Calculated properties

Compound & Space group & Functional & Remark & Average volume per atom [Å^3/atom] \\
\hline
MgSn3O4 & Amm2 & PET-OMat-S (machine-learned potential) & doubtful: the cells may differ in a second way, such as a distortion that only some of them made, so their differences needn't come from the stated change & 16.7 \\